DFT results

[r²SCAN+rVV10] hydroxylated anatase-phase TiO2(001) at a terminal OH density of 4.7 nm⁻², etch step HCl(g) → Cl (on 1 Ti) + H (on 1 O) (HCl splitting its H-Cl bond, starting over Ti and O), surface area of 1.28 nm² per cell (remark: not checked against measurements): initial-state adsorption energy E_ads (negative values indicate binding) = -0.29 eV, reaction energy from the separated reactants to the product = -0.46 eV